Calculated properties

crystal & case & theory & remark & result \\
\hline
gas-phase reaction GaH2(OtBu) → GaH2(OH) + Me2C=CH2 & - & ωB97M-V//PBE0-D3(BJ) & not checked against measurements & reaction enthalpy at 298 K 57.7 kJ mol⁻¹; Δ$_{r}$G (298 K, 1 bar) 6 kJ mol⁻¹; Δ$_{r}$G (500 K, 1 bar) -30 kJ mol⁻¹; Δ$_{r}$G (700 K, 1 bar) -65 kJ mol⁻¹ \\
the gas-phase oxidative addition IrCp + SiH4 → IrH(SiH3)Cp & - & PW6B95-D3(BJ)//ωB97X-D3(BJ) & the same calculation in ωB97M-V missed its lab check on transition metals' reaction enthalpies; strong spin-orbit coupling is left out & enthalpy of reaction at 298 K -294.0 kJ mol⁻¹ \\
gas-phase oxidative addition IrCp(CO) + CH4 → IrH(CH3)Cp(CO) & - & PBE0-D3(BJ)//ωB97X-D3(BJ) & the same calculation in ωB97M-V missed its lab check on transition metals' reaction enthalpies; strong spin-orbit coupling is left out & enthalpy of reaction at 298 K -158.0 kJ mol⁻¹ \\
the gas-phase reaction Al(CH3CH(CH2)CH3)2(CH3) → Al(CH3CH(CH2)CH3)(CH3) + CH3CH(CH2)CH3 & - & RPBE//PBE0-D3(BJ) & not checked against measurements & reaction enthalpy at 298 K 268.4 kJ mol⁻¹ \\
Ir(acac)(CO)$_{2}$ + CH$_{3}$CH$_{2}$I → Ir(C$_{2}$H$_{5}$)(acac)I(CO)$_{2}$ (gas-phase oxidative addition) & acac: acetylacetonate & ωB97M-V//ωB97X-D3(BJ) & this method missed its lab check on transition metals' reaction enthalpies; the path may end in a higher isomer of the product & enthalpy of reaction at 298 K -75.2 kJ mol⁻¹; reaction free energy ΔG at 100 °C and 1 bar -5.8 kJ mol⁻¹; reaction free energy ΔG at 200 °C and 1 bar 13.8 kJ mol⁻¹; reaction free energy ΔG at 300 °C and 1 bar 33.3 kJ mol⁻¹; reaction free energy ΔG at 400 °C and 1 bar 52.7 kJ mol⁻¹ \\
gas-phase reaction cyclo[C(CH2CH3)CH2CH2CHCHCH] → cyclo[C(CH2)CH2CH2CHCHCH] + CH3 & - & rev-vdW-DF2//PBE0-D3(BJ) & - & reaction enthalpy at 298 K 270.9 kJ mol⁻¹ \\
vapor-phase ligand metathesis of MoO$_{2}$Cl$_{2}$ with AlH$_{3}$ giving MoH(O)$_{2}$Cl and AlH$_{2}$Cl & - & ωB97M-V//ωB97X-D3(BJ) & not checked against measurements & enthalpy of reaction at 298 K -42.7 kJ mol⁻¹; reaction free energy ΔG at 100 °C and 1 bar -51.2 kJ mol⁻¹; reaction free energy ΔG at 200 °C and 1 bar -53.5 kJ mol⁻¹; reaction free energy ΔG at 300 °C and 1 bar -55.7 kJ mol⁻¹; reaction free energy ΔG at 400 °C and 1 bar -58.0 kJ mol⁻¹ \\
gas-phase reaction TeHF → Te + HF & - & ωB97M(2)//PBE0-D3(BJ) & not checked against measurements; spin-orbit coupling is treated only roughly & reaction enthalpy at 298 K 45.9 kJ mol⁻¹ \\
gas-phase oxidative addition Rh(C2H4)Cp + Si2H6 → Rh(C2H4)(SiH3)2Cp & - & PBE0-D3(BJ)//ωB97X-D3(BJ) & the same calculation in ωB97M-V missed its lab check on transition metals' reaction enthalpies & enthalpy of reaction at 298 K -224.4 kJ mol⁻¹ \\
gas-phase reaction SiCl3N(C(CH3)(NCH3))(CH3) → SiCl3NHCH3 + CH3NCCH2 & - & RPBE//PBE0-D3(BJ) & not checked against measurements & reaction enthalpy at 298 K 95.6 kJ mol⁻¹ \\
gas-phase reaction Al(N(CH3)2)2(Me-amd) → Al(N(CH3)2)(Me-amd) + N(CH3)2 & Me-amd: N,N'-dimethylacetamidinate & r²SCAN+rVV10//PBE0-D3(BJ) & not checked against measurements & reaction enthalpy at 298 K 361.9 kJ mol⁻¹ \\
gas-phase reaction Al(acac)Cl2 → Al(CH3C(O)CHC(CH2)O)Cl + HCl & acac: acetylacetonate & PBE0-D3(BJ) & not checked against measurements & reaction enthalpy at 298 K 302.5 kJ mol⁻¹; entropy of reaction at 298 K and 1 bar 140 J/(mol K) \\